Computed values

Within PET-MAD, in a cluster expansion on structures that the potential relaxed and DFT didn't, Sr₄CaPtIn₂ (#69) (pair: In Pt) is found to have an ordering energy from an MLIP-based cluster expansion of 21 meV atom⁻¹.